DFT results

Calculations on perovskite Mn2FeSbO6 with HSE06 yield a computed minimum vertical gap between the valence and conduction bands of 2.77 eV and a computed band gap with SOC of 2.72 eV. Calculations on KSrMnCl6 [C2/c, monoclinic] with HSE06 yield a computed minimum vertical gap between the valence and conduction bands of 1.83 eV. Calculations on β-FeSe [P4/nmm] with r²SCAN+rVV10 yield a computed minimum vertical gap between the valence and conduction bands of 0.65 eV. Calculations on Ba2SrCaSb2O [Immm, orthorhombic] with HSE06 yield a computed minimum vertical gap between the valence and conduction bands of 0.90 eV, a computed band gap with SOC of 0.75 eV and a computed spin-orbit-corrected direct band-gap energy of 0.75 eV.